DFT results

Crystal	Case	Theory	Remark	Energy of solution of Sm from cubic bixbyite Sm2O3, releasing monoclinic ZrO2 [eV per Sm]
a free-standing (001) film of 6 cation layers cut from polar orthorhombic (Pca21) ZrO2	polar axis c, 1×2 cell, with 2 × (OH⁻ added on the positive face and H⁺ added on the negative face), doped with 2 Sm for Zr and 1 O vacancy per 53 Å² cell, dopants in the middle layers	LDA on r2SCAN+rVV10 geometries	not checked against measurements; the doped film is only metastable; includes a rearrangement of a face	-0.171